{"formula": "Si(001)/SiO₂ interface, model 2", "case": "Si dangling bond (backed by three Si, a centre of the Pb family) near the interface, 1.2 Å into the Si from interface 2, total charge 0, reaction: Si-H + HF → Si-F + H2", "xc": "HISS + transition-state theory with a kT/h prefactor", "remark": "one path at one site in one model; more than one step, with one saddle converged; the products have a lower arrangement; not checked against measurements", "log10 of the reverse-reaction rate per second with zero-point vibrational energy correction, 125 °C": -12.8, "log10 of the reverse-reaction rate per second with zero-point vibrational energy correction, 400 °C": -2.1}
{"formula": "host-network oxygen near the interface of a-InGaZnO₄ covered by a-SiO₂ (model 2)", "case": "3.4 Å into the amorphous InGaZnO4 from interface 2, total charge +1, reaction: O-H → H on another O, sought towards the channel's middle", "xc": "HISS + transition-state theory with a kT/h prefactor", "remark": "one path at one site in one model; an end point may not be fully relaxed; the products have a lower arrangement; not checked against measurements", "log10 of the reverse-reaction rate per second with zero-point vibrational energy correction, 125 °C": 0.4, "log10 of the reverse-reaction rate per second with zero-point vibrational energy correction, 400 °C": 5.8}
{"formula": "near-interface C dangling bond with three Si neighbours in SiO₂ on the polar 4H-SiC surfaces", "case": "0.8 Å into the 4H-SiC from interface 2, the C face, (000-1), of 4H-SiC against SiO2, total charge 0, reaction: C• + H2O → C-OH + H", "xc": "LC-ωPBE + transition-state theory with a kT/h prefactor", "remark": "one path at one site in one model; the released atom ends up bonded, not free; an end point may not be fully relaxed; not checked against measurements", "log10 of the reverse-reaction rate per second with zero-point vibrational energy correction, 125 °C": 0.8, "log10 of the reverse-reaction rate per second with zero-point vibrational energy correction, 400 °C": 6.0}